Simulation summary

When orthorhombic BaMgTe₂O₆ (Pnma, No. 62) is calculated with PBE0, the calculated direct band gap is 5.56 eV and the mass density is 4.56 g cm⁻³. When monoclinic TaZnCaN₃ (Cc, No. 9) is calculated with DFT-HSE06, the calculated direct band gap is 4.07 eV. When monoclinic NiP2 (C2/c) is calculated with DFT-HSE06, the calculated direct band gap is 1.50 eV. Experiment gives it an optical gap of 0.73 eV (300 K, direct). We ran DFT-HSE06 on PbBiAsF2 (R3m) and found that its calculated direct band gap is 0.35 eV.